When AuBiO2 in P6_3/mmc, hexagonal is calculated with rSCAN (remark: doubtful: it includes the strain energy of another functional's geometry), the enthalpy of formation is -0.70 eV/atom.
When HfTiRhCu3 in P4mm is calculated with SevenNet-l3i5 (machine-learned potential), the enthalpy of formation is -0.35 eV/atom.